Simulation summary

Mg2Cu3Be (P63/mmc), (11-22) surface | DFT (PBEsol) | surface energy 1.6 J m⁻²
YGaN2 (Pna21), (010) surface | r2SCAN meta-GGA | surface energy 1.3 J m⁻²
Ni5Ge3 (C2/c), (101) surface, no spin | r2SCAN meta-GGA | surface energy 1.5 J m⁻²
monoclinic Zn2Sn2Sb3As (#5), (111) slab | r²SCAN+rVV10 | surface energy 0.6 J m⁻²